{"formula": "amorphous SiO2 with 4.1 OH per 100 Å² of surface", "case": "reaction O-[C3H9Si]* + Mo(NMe2)4 → O-Mo(NMe2)3* + [C3H9Si]NMe2 (Mo(NMe2)4 = tetrakis(dimethylamido)molybdenum) at a full inhibitor layer of (dimethylamino)trimethylsilane (bound by SiMe3(NMe2) + H* → SiC3H9* + C2H7N; 2.8 per nm²), A = 1.45 nm² per cell", "xc": "r2SCAN+rVV10", "remark": "one patch of a glass that a learned potential made; the slab has a lower form", "net Bader charge of the reacting O atom at the TS [e]": -1.57, "net Bader charge of the reacting Si atom at the TS [e]": 2.94, "net Bader charge of the reacting Mo atom at the TS [e]": 1.92, "net Bader charge of the reacting N atom at the TS [e]": -1.39}